Calculated properties

- tetragonal AlVSbO6 in P4_2nm, no. 102, 300 K: r²SCAN+U lattice contribution to the thermal conductivity along a within one grain of size 100 nm 11 W/mK, b-axis lattice thermal conductivity of a single 100 nm grain 11 W/mK, intragranular κ_lat along the c axis (grain size 100 nm) 11 W/mK
- orthorhombic dicobalt silicate (Co2SiO4) in Pnma, no. 62, 600 K: r²SCAN+U lattice contribution to the thermal conductivity along a within one grain of size 100 nm 1.8 W/mK, b-axis lattice thermal conductivity of a single 100 nm grain 3.0 W/mK, intragranular κ_lat along the c axis (grain size 100 nm) 3.2 W/mK
- tetragonal NbO(AsO4) in P4/n, no. 85, 300 K: r2SCAN meta-GGA lattice contribution to the thermal conductivity along a within one grain of size 100 nm 7.1 W/mK, b-axis lattice thermal conductivity of a single 100 nm grain 7.1 W/mK, intragranular κ_lat along the c axis (grain size 100 nm) 4.0 W/mK
- monoclinic nickel oxide Ni5O6 in C2/m, no. 12, 300 K: r²SCAN+U lattice contribution to the thermal conductivity along a within one grain of size 100 nm 7.5 W/mK, b-axis lattice thermal conductivity of a single 100 nm grain 7.6 W/mK, intragranular κ_lat along the c axis (grain size 100 nm) 6.8 W/mK
- monoclinic bismuth gold oxide BiAuO2 in P2_1/m, no. 11, 300 K: r²SCAN+rVV10 lattice contribution to the thermal conductivity along a within one grain of size 100 nm 3.9 W/mK, b-axis lattice thermal conductivity of a single 100 nm grain 4.0 W/mK, intragranular κ_lat along the c axis (grain size 100 nm) 2.5 W/mK
- hexagonal barium strontium iodide Ba2SrI6 in P-62m, no. 189, 300 K: r²SCAN+rVV10 lattice contribution to the thermal conductivity along a within one grain of size 100 nm 0.46 W/mK, b-axis lattice thermal conductivity of a single 100 nm grain 0.46 W/mK, intragranular κ_lat along the c axis (grain size 100 nm) 0.56 W/mK
- CaIn2TiO6 in R3, at 600 K: r2SCAN meta-GGA lattice contribution to the thermal conductivity along a within one grain of size 100 nm 2.8 W/mK, b-axis lattice thermal conductivity of a single 100 nm grain 2.8 W/mK, intragranular κ_lat along the c axis (grain size 100 nm) 2.6 W/mK
- orthorhombic silver magnesium platinum oxide AgMgPt2O6 in Cmmm, no. 65, 600 K: r2SCAN meta-GGA lattice contribution to the thermal conductivity along a within one grain of size 100 nm 4.6 W/mK, b-axis lattice thermal conductivity of a single 100 nm grain 3.6 W/mK, intragranular κ_lat along the c axis (grain size 100 nm) 9.0 W/mK
- monoclinic ordered MgSiAs1.5P0.5 in C2, no. 5, 300 K: r2SCAN meta-GGA lattice contribution to the thermal conductivity along a within one grain of size 100 nm 6.5 W/mK, b-axis lattice thermal conductivity of a single 100 nm grain 7.0 W/mK, intragranular κ_lat along the c axis (grain size 100 nm) 6.7 W/mK
- rhombohedral nickel gallium vanadium selenide NiGaV3Se8 in R3m, no. 160, 600 K: r2SCAN meta-GGA lattice contribution to the thermal conductivity along a within one grain of size 100 nm 1.2 W/mK, b-axis lattice thermal conductivity of a single 100 nm grain 1.2 W/mK, intragranular κ_lat along the c axis (grain size 100 nm) 0.74 W/mK
- monoclinic silver antimony disulfide in C2/c, no. 15, 300 K: r2SCAN meta-GGA lattice contribution to the thermal conductivity along a within one grain of size 100 nm 0.69 W/mK, b-axis lattice thermal conductivity of a single 100 nm grain 0.47 W/mK, intragranular κ_lat along the c axis (grain size 100 nm) 0.68 W/mK
- tetragonal calcium beryllium nitride CaBe2N2 in I4/mcm, no. 140, 300 K: r2SCAN meta-GGA lattice contribution to the thermal conductivity along a within one grain of size 100 nm 16 W/mK, b-axis lattice thermal conductivity of a single 100 nm grain 16 W/mK, intragranular κ_lat along the c axis (grain size 100 nm) 6.6 W/mK
- monoclinic yttrium scandium aluminum oxide Y2ScAlO6 in P2_1/c, no. 14, 600 K: r2SCAN meta-GGA lattice contribution to the thermal conductivity along a within one grain of size 100 nm 2.9 W/mK, b-axis lattice thermal conductivity of a single 100 nm grain 2.7 W/mK, intragranular κ_lat along the c axis (grain size 100 nm) 2.9 W/mK
- tetragonal ScGeMoO6 in P4_2nm, no. 102, 300 K: r²SCAN+U lattice contribution to the thermal conductivity along a within one grain of size 100 nm 7.6 W/mK, b-axis lattice thermal conductivity of a single 100 nm grain 7.6 W/mK, intragranular κ_lat along the c axis (grain size 100 nm) 7.0 W/mK
- Ba2TmInSe5 in Cmc21, at 300 K: r²SCAN+rVV10 lattice contribution to the thermal conductivity along a within one grain of size 100 nm 2.3 W/mK, b-axis lattice thermal conductivity of a single 100 nm grain 0.66 W/mK, intragranular κ_lat along the c axis (grain size 100 nm) 0.94 W/mK
- hexagonal lanthanum aluminum vanadium selenide La3AlVSe7 in P6_3, no. 173, 300 K: r²SCAN+rVV10 lattice contribution to the thermal conductivity along a within one grain of size 100 nm 0.85 W/mK, b-axis lattice thermal conductivity of a single 100 nm grain 0.85 W/mK, intragranular κ_lat along the c axis (grain size 100 nm) 1.4 W/mK
- Nb3SBr7 in P3m1, at 600 K: r²SCAN+rVV10 lattice contribution to the thermal conductivity along a within one grain of size 100 nm 2.1 W/mK, b-axis lattice thermal conductivity of a single 100 nm grain 2.1 W/mK, intragranular κ_lat along the c axis (grain size 100 nm) 0.44 W/mK
- tetragonal Ag2ZnSiTe4 in I-4, no. 82, 300 K: r²SCAN+rVV10 lattice contribution to the thermal conductivity along a within one grain of size 100 nm 0.79 W/mK, b-axis lattice thermal conductivity of a single 100 nm grain 0.79 W/mK, intragranular κ_lat along the c axis (grain size 100 nm) 0.65 W/mK
- orthorhombic rubidium lithium vanadium sulfide Rb2LiVS4 in Fddd, no. 70, 300 K: r²SCAN+rVV10 lattice contribution to the thermal conductivity along a within one grain of size 100 nm 0.76 W/mK, b-axis lattice thermal conductivity of a single 100 nm grain 0.41 W/mK, intragranular κ_lat along the c axis (grain size 100 nm) 0.37 W/mK
- TeO2 in P-1, at 300 K: r²SCAN+rVV10 lattice contribution to the thermal conductivity along a within one grain of size 100 nm 1.4 W/mK, b-axis lattice thermal conductivity of a single 100 nm grain 2.4 W/mK, intragranular κ_lat along the c axis (grain size 100 nm) 2.1 W/mK
- tetragonal barium yttrium iron oxide Ba2YFe3O8 in P4/mmm, no. 123, 300 K: r²SCAN+U lattice contribution to the thermal conductivity along a within one grain of size 100 nm 4.1 W/mK, b-axis lattice thermal conductivity of a single 100 nm grain 4.1 W/mK, intragranular κ_lat along the c axis (grain size 100 nm) 1.7 W/mK
- Mg2ZnSe2S in Cmc21, at 600 K: r2SCAN meta-GGA lattice contribution to the thermal conductivity along a within one grain of size 100 nm 2.7 W/mK, b-axis lattice thermal conductivity of a single 100 nm grain 2.9 W/mK, intragranular κ_lat along the c axis (grain size 100 nm) 3.1 W/mK
- monoclinic KAgZrSeS2 in P2_1/m, no. 11, 300 K: r2SCAN meta-GGA lattice contribution to the thermal conductivity along a within one grain of size 100 nm 0.49 W/mK, b-axis lattice thermal conductivity of a single 100 nm grain 1.4 W/mK, intragranular κ_lat along the c axis (grain size 100 nm) 0.60 W/mK
- NaVSi2O6 pyroxene, 300 K: r²SCAN+U lattice contribution to the thermal conductivity along a within one grain of size 100 nm 4.8 W/mK, b-axis lattice thermal conductivity of a single 100 nm grain 4.5 W/mK, intragranular κ_lat along the c axis (grain size 100 nm) 8.3 W/mK
- monoclinic LiYO2, 300 K: r2SCAN meta-GGA lattice contribution to the thermal conductivity along a within one grain of size 100 nm 5.2 W/mK, b-axis lattice thermal conductivity of a single 100 nm grain 4.8 W/mK, intragranular κ_lat along the c axis (grain size 100 nm) 4.5 W/mK
- NiAlS2 in I212121, at 600 K: r2SCAN meta-GGA lattice contribution to the thermal conductivity along a within one grain of size 100 nm 1.4 W/mK, b-axis lattice thermal conductivity of a single 100 nm grain 1.3 W/mK, intragranular κ_lat along the c axis (grain size 100 nm) 1.3 W/mK
- orthorhombic strontium tin arsenide Sr5Sn2As6 in Pbam, no. 55, 600 K: r²SCAN+rVV10 lattice contribution to the thermal conductivity along a within one grain of size 100 nm 0.63 W/mK, b-axis lattice thermal conductivity of a single 100 nm grain 0.64 W/mK, intragranular κ_lat along the c axis (grain size 100 nm) 1.3 W/mK
- orthorhombic ordered Mg0.5Hg0.5S in Pmc2_1, no. 26, 300 K: r2SCAN meta-GGA lattice contribution to the thermal conductivity along a within one grain of size 100 nm 2.4 W/mK, b-axis lattice thermal conductivity of a single 100 nm grain 0.66 W/mK, intragranular κ_lat along the c axis (grain size 100 nm) 0.96 W/mK
- rhombohedral strontium calcium tungsten oxide SrCa2WO6 in R3, no. 146, 600 K: r2SCAN meta-GGA lattice contribution to the thermal conductivity along a within one grain of size 100 nm 1.8 W/mK, b-axis lattice thermal conductivity of a single 100 nm grain 1.8 W/mK, intragranular κ_lat along the c axis (grain size 100 nm) 1.6 W/mK
- tetragonal ordered Mg0.5Cd0.25Zn0.25S in I-42m, no. 121, 300 K: r2SCAN meta-GGA lattice contribution to the thermal conductivity along a within one grain of size 100 nm 5.4 W/mK, b-axis lattice thermal conductivity of a single 100 nm grain 5.4 W/mK, intragranular κ_lat along the c axis (grain size 100 nm) 3.0 W/mK
- trigonal BaAlSiH in P3m1, no. 156, 300 K: r2SCAN meta-GGA lattice contribution to the thermal conductivity along a within one grain of size 100 nm 7.0 W/mK, b-axis lattice thermal conductivity of a single 100 nm grain 7.0 W/mK, intragranular κ_lat along the c axis (grain size 100 nm) 3.4 W/mK
- rhombohedral aluminum chromium fluoride AlCrF6 in R-3, no. 148, 300 K: r²SCAN+U lattice contribution to the thermal conductivity along a within one grain of size 100 nm 9.8 W/mK, b-axis lattice thermal conductivity of a single 100 nm grain 9.8 W/mK, intragranular κ_lat along the c axis (grain size 100 nm) 14 W/mK